Simulation summary

## FeCo₂PdN (P4/mmm, tetragonal)
DFT-r2SCAN results
ΔE_f: -0.11 eV/atom

## ordered In₀.₇₅Ga₀.₂₅Sb (P4̄3m, cubic)
BEEF-vdW results
ΔE_f: -0.12 eV/atom

## KAlTe₂ (I4̄2d, tetragonal)
DFT-PBEsol results
ΔE_f: -0.72 eV/atom

## BaLa₂Ag (P4mm, tetragonal)
optPBE-vdW results
ΔE_f: -0.11 eV/atom

## Pb₃Sn₃S₄Se₂ (P3m1, trigonal)
DFT (LDA) results
ΔE_f: -0.56 eV/atom

## NaAgSe (P6₃/mmc, hexagonal)
r2SCAN+D3(BJ) results
remark: doubtful: it includes the strain energy of another functional's geometry
ΔE_f: -0.69 eV/atom

## Sr3CaSn2O8 (Pm)
DFT-r2SCAN results
ΔE_f: -2.63 eV/atom

## MnFe₂S₄ (C2/m, monoclinic)
DFT-HSE06 results
remark: doubtful: it includes the strain energy of another functional's geometry
ΔE_f: -0.16 eV/atom

## AuS₂I (C222₁, orthorhombic)
r2SCAN+D3(BJ) results
ΔE_f: -0.15 eV/atom

## NaCaP (P4/nmm, tetragonal)
DFT-PBEsol results
ΔE_f: -0.71 eV/atom

## Sc₂Se₃ (C2/m, monoclinic)
r2SCAN+rVV10 results
remark: doubtful: it includes the strain energy of another functional's geometry
ΔE_f: -1.98 eV/atom

## Mg2LaZn4 (I4/mmm)
PET-OMAD-S (machine-learned potential) results
ΔE_f: -0.22 eV/atom

## Sc2InC (R3m)
DFT-r2SCAN results
ΔE_f: -0.70 eV/atom

## Sr₃SeTe₂ (P3̄m1, trigonal)
DFT-r2SCAN results
ΔE_f: -2.14 eV/atom

## ordered Hf₀.₅Ti₀.₅PdCuAl (P4̄m2, tetragonal)
DFT-r2SCAN results
ΔE_f: -0.59 eV/atom

## Zr₂W₃Al (R3̄m, rhombohedral)
r2SCAN+SOC results
ΔE_f: -0.17 eV/atom

## SbRuO₃ (R3c, rhombohedral)
DFT-PBEsol results
ΔE_f: -0.95 eV/atom

## Cu₂MnZrSe₄ (Fmm2, orthorhombic)
DFT-HSE06 results
ΔE_f: -0.86 eV/atom

## MgHg5Se4Te2 (P3m1)
DFT-r2SCAN results
ΔE_f: -0.40 eV/atom

## Cr₂Rh (Fd3̄m, cubic)
DFT-PBEsol results
ΔE_f: -0.03 eV/atom

## ScAu₅ (P4/mmm, tetragonal)
DFT-HSE06 results
ΔE_f: -0.40 eV/atom

## CaInF₆ (Fm3̄m, cubic)
DFT-HSE06 results
ΔE_f: -2.56 eV/atom

## ordered Mg₀.₈Zn₀.₂S₀.₈Se₀.₂ (R3m, rhombohedral)
DFT (LDA) results
ΔE_f: -1.39 eV/atom

## ordered Ba₂SiSe₁.₅S₂.₅ (P1, triclinic)
r2SCAN+D3(BJ)-ATM results
ΔE_f: -1.87 eV/atom

## Li₃LuAs₂ (P3̄m1, trigonal)
vdW-DF2 results
ΔE_f: -0.96 eV/atom

## La2NiSi (R3m)
DFT-r2SCAN results
ΔE_f: -0.53 eV/atom

## ordered Ti₀.₅Hf₀.₅B (Amm2, orthorhombic)
vdW-DF-cx results
ΔE_f: -0.81 eV/atom

## Cd₂ZrN₂ (P3̄m1, trigonal)
DFT-HSE06 results
ΔE_f: -0.56 eV/atom

## ordered In₀.₅Al₀.₅GaSe₃ (Cm, monoclinic)
DFT-HSE06 results
ΔE_f: -0.68 eV/atom

## CaAg₂Ga₃ (P6/mmm, hexagonal)
DFT-HSE06 results
remark: doubtful: it includes the strain energy of another functional's geometry
ΔE_f: -0.27 eV/atom

## TaMo (C2/m, monoclinic)
DFT-PBEsol results
ΔE_f: -0.16 eV/atom

## SrAs₂O₆ (C2/m, monoclinic)
DFT-PBEsol results
ΔE_f: -1.70 eV/atom